DFT results

Compound & Case & Theory & Remark & Integrated IR absorption intensity per cell, polarised along the surface normal [km/mol] \\
\hline
α-cristobalite SiO$_{2}$(101) with a single-silanol density of 4.9 nm⁻² & band of the O-H stretch of hydrogen-bonded OH bonded to Hf and Si (one mode per cell) at the reacting site after the step Ge-O-H* + HfCl4 → Ge-O-HfCl3* + HCl (earlier: GeCl4 binds at O-H and loses Cl as HCl, then H2O replaces the grafted group's Cl with OH, releasing HCl (three times)), cell area 1.6 nm² & DFT (PBEsol) & not checked against measurements; the product may have lower forms & 3.3 \\